Computed values

At the r²SCAN level, D022-Mn<sub>3</sub>Ga (I4/mmm) (+2% uniaxial strain along [001], other dimensions held) (remark: without LO-TO splitting) shows a maximum zone-center phonon frequency (no LO-TO splitting) of 253 cm-1.
According to GGA-PBEsol, γ-molybdenum monocarbide (P-6m2) (+2% biaxial strain in the (10-10) plane) (remark: without LO-TO splitting) has a maximum zone-center phonon frequency (no LO-TO splitting) of 581 cm-1.